Simulation summary

## zuktamrurite (FeP2)
PBEsol results
lattice parameter a: 4.936 Å
lattice parameter b: 5.600 Å
unit-cell parameter c: 2.694 Å
mass density: 5.253 g cm⁻³
average nearest-neighbor distance ⟨dNN⟩: 2.221 Å
minimum nearest-neighbour distance: 2.221 Å
experiment: a = 4.99 Å (oP6, on the paper's own axes), density = 5.11 g/cm³ (loellingite, 298 K)

## beta-HgS(1 1 0) [F-43m, #216], d_slab = 4.2 Å
r2SCAN+rVV10 results
valence band maximum below the vacuum level: 5.75 eV
experiment: HgS (phase not stated): ionisation energy = 5.9 eV (photoelectric threshold)

## hexagonal LaCu2Ni3 [P6/mmm, #191]
PBEsol results
mean atomic volume: 14.2 Å3/atom

## MgCdTe2 [P3m1], neutral Mg-on-Cd antisite, 36-atom cell, from the pure elements
LDA results
ΔEf: -0.98 eV

## L10 MnGa(1 1 0), d_slab = 7.5 Å
LDA results
WF: 4.70 eV

## trigonal GaAlN2 [P3m1, #156], neutral missing gallium atom (v_Ga) (site 1 of 2), 32-atom host supercell
PBE results
net magnetic moment of the simulation cell (spin only): 2.99 Bohr magnetons
maximum local spin moment: 0.249 Bohr magnetons

## BeZnO2 [I-42d], (110) surface, 9.0 Å film
SCAN results
remark: doubtful: it includes the strain energy of another functional's geometry
surface energy per unit area: 1.35 J m-2

## tetragonal Pb2TiNbO6 [P4/mmm, #123], neutral missing oxygen atom (v_O) (next to 2 Nb), 30-atom host supercell
PBEsol results
mean outward relaxation of the nearest neighbours around the defect: 0.057 Å
largest displacement of a host atom: 0.183 Å

## cubic Cd3HgTe4 [P-43m, #215]
HSE06 results
calculated E_gap: 0.98 eV
experiment: Cd0.75Hg0.25Te (alloy, F-43m): optical gap = 1.03 eV (film, electrodeposited, annealed at 300 C, optical absorption)

## trigonal In3PAs2(11-20) [P3m1, #156], d_slab = 6.4 Å
PBEsol results
valence band maximum below the vacuum level: 5.01 eV

## InAlAs2 [P3m1], (11-20) surface, 4.1 Å film
MS2 results
calculated smallest valence-to-conduction band gap at the same k-point: 2.192 eV

## rhombohedral BiSbS3 [R3m, #160], isolated sheet, 1 layer thick
PET-OMat-S+D3(BJ) (machine-learned potential) results
cleaving energy: 0.32 J m-2